tetragonal Ni3PdFe2Mn2 (P4mm, tetragonal), -1.5% axial strain in the [001] direction
functional: DFT (PBEsol)
cell volume per atom: 11.9 Å^3/atom

rhombohedral Sn3Ge2 (R-3m, rhombohedral)
functional: optB88-vdW
cell volume per atom: 26.1 Å^3/atom

trigonal Y3C2Br (P-3m1, trigonal), -1.5% biaxial strain parallel to (0001)
functional: DFT (PBEsol)
cell volume per atom: 18.5 Å^3/atom

trigonal Ge3Si (P3m1, trigonal)
functional: DFT (PBEsol)
cell volume per atom: 22.2 Å^3/atom